First-principles data

Pb3Sn3STe5 (Pmmm, #47)
functional: PBE
E_f: -0.34 eV per atom

Zn2Mn2SeTe3 (P3m1, #156)
functional: PBE
E_f: -0.17 eV per atom